ordered Hf0.5Zr0.5O2 (space group Cmmm, no. 65), Gd_Zr, chemical potentials referenced to the elemental phases | rev-vdW-DF2 with HSE06 band edges (remark: the guest's 4f shell is frozen; not checked against measurements) | E_form (E_F at midgap): 1.19 eV | lowest-formation-energy charge state at midgap: -1 e
cubic O3Y2, Pb_Y, 8a site, 6-fold coordinated by O, average neighbour distance 2.28 Å, with elemental reservoirs | r2SCAN with HSE06 band edges (remark: not checked against measurements) | E_form (E_F at midgap): 7.36 eV | lowest-formation-energy charge state at midgap: -1 e